With r2SCAN, we obtain for trigonal AcCoIO6 (space group P312, trigonal) an I 5p orbital occupancy per atom of 1.4, an occupied I 5p band center relative to the valence band maximum of -7.85 eV, an O 2p orbital occupancy per atom of 4.8 and an occupied O 2p band center relative to the valence band maximum of -4.17 eV. With r2SCAN, we obtain for monoclinic PdPt2Rh8 (space group C2/m, monoclinic) an enthalpy of formation of 0.01 eV per atom.